DFT results

formula & case & functional & remark & Bader charge of the Cr atom [e] & total Bader charge of the ligands [e] & outward displacement of the Cr atom [Å] & length of the Cr atom's shortest bond to the surface [Å] & number of the Cr atom's remaining bonds to the surface \\
\hline
clean (01$\bar{1}$2) surface of Cr$_2$O$_3$ & top Cr atom (originally bonded to 5 O) carrying 3 acac (the surface has 3 H on its O atoms), 1.32 nm² cell & r2SCAN+rVV10 & a state may be metastable; crowded by its periodic images & 1.91 & -1.91 & 2.52 & 2.02 & 1 \\